Calculated properties

compound	symmetry	system	theory	result
monoclinic PtSrBaO3 (100)	C2/m	slab thickness = 19.4 Å	MACE-MPA-0 (machine-learned potential)	γ_surf 0.52 J m⁻²
Ba2LaNbO6	R-3	Mo substituting for Nb, 1 in 4	PBEsol	substitution energy 3.09 eV